Calculated properties

Within LAK on r2SCAN geometries, a Zn atom (bonded to 4 O; 3.49 Å from the defect) at an O vacancy holding two H (charge 0; as two H on metals; the missing O was bonded to 2 Ga and 1 Zn; nearest metals Ga at 1.9 Å, Zn at 2.1 Å, Ga at 2.5 Å, Ga at 3.1 Å and Zn at 3.4 Å) in amorphous InGaZnO4 (a-InGaZnO4) (remark: such values missed their lab check; a learned potential made the glass) is found to have a ⁶⁷Zn quadrupole coupling C_Q (eQV_zz/h) of 17.0 MHz.